* cubic ZrFe$_5$ in F$\bar{4}$3m: MACE-MPA-0 (machine-learned potential) energy of formation -0.1 eV/atom
* BaCaBiBr in R-3m: PET-OMat-S (machine-learned potential) shear modulus (Hill average) 11.99 GPa, Young's modulus (Hill average) 31.03 GPa, elastic constant C11 41.10 GPa, elastic constant C12 21.07 GPa, elastic constant C13 17.46 GPa, elastic constant C33 33.43 GPa